r²SCAN+rVV10 predicts that PdTe4 in Pmna, orthorhombic has an elastic shear modulus of 11 GPa and an elastic modulus of 31 GPa. r2SCAN gives La4PtCu3 in Pmm2, orthorhombic an elastic shear modulus of 11 GPa and an elastic modulus of 31 GPa. r2SCAN gives spinel Lu2MnS4 an elastic shear modulus of 29 GPa and an elastic modulus of 76 GPa. r²SCAN+rVV10 gives Y6Sb5Te in C2/m, monoclinic an elastic shear modulus of 42 GPa and an elastic modulus of 105 GPa. r2SCAN predicts that Ta5Au in Cmmm has an elastic shear modulus of 61 GPa and an elastic modulus of 167 GPa. r2SCAN predicts that TbInGe2O7 in C2 has an elastic shear modulus of 44 GPa and an elastic modulus of 120 GPa. r²SCAN+rVV10 predicts that MnIn31Sn16Se16 in P2, monoclinic has an elastic shear modulus of 17 GPa and an elastic modulus of 44 GPa. r2SCAN gives manganese(II) metasilicate (MnSiO3) in C2/c, monoclinic an elastic shear modulus of 47 GPa and an elastic modulus of 121 GPa. r2SCAN gives barium metaniobate (BaNb2O6) in Pbam, orthorhombic an elastic shear modulus of 61 GPa and an elastic modulus of 158 GPa. r2SCAN gives Hf2TcPd in Fm-3m an elastic shear modulus of 67 GPa and an elastic modulus of 180 GPa. r2SCAN predicts that strontium tellurate (SrTeO4) in Pbcn, orthorhombic has an elastic shear modulus of 27 GPa and an elastic modulus of 73 GPa. r2SCAN gives CaPdAl in Pbcm, orthorhombic an elastic shear modulus of 32 GPa and an elastic modulus of 82 GPa.